DFT results

HSE06 on r2SCAN geometries predicts that an O atom (neighbours Zn at 1.90 Å (which has 4 O), In at 2.15 Å (5 O), In at 2.16 Å (6 O); 5.32 Å from the defect) at an O vacancy holding one H (charge 0; as H on metal; the missing O was bonded to 1 In and 2 Ga; nearest metals Ga at 1.9 Å, Ga at 1.9 Å, Zn at 3.0 Å, Ga at 3.1 Å and Ga at 3.2 Å) in non-crystalline In–Ga–Zn oxide with [In]:[Ga]:[Zn] = 1:2:1 (remark: not checked against measurements; a learned potential made the glass; this form is never the stable one in HSE06) has a ¹⁷O isotropic hfcc of -71.4 MHz, a smallest-magnitude principal value of the ¹⁷O hyperfine tensor of -61.3 MHz, an oxygen-17 principal hyperfine parameter A of intermediate magnitude of -62.0 MHz and a principal ¹⁷O hyperfine coupling constant of largest magnitude of -90.9 MHz.

r2SCAN+rVV10 predicts that Be and Sn co-doped wurtzite GaN (25% and 25% of cation sites, respectively) (stress-free, one quasi-random Ga24Be12Sn12N48 cell) has an average effective coordination number of Ga of 3.9, a mean bond length of gallium atoms of 1.947 angstrom, an average effective coordination number of Be of 3.8, a mean bond length of beryllium atoms of 1.802 angstrom, an average effective coordination number of Sn of 4.0 and a mean bond length of tin atoms of 2.052 angstrom.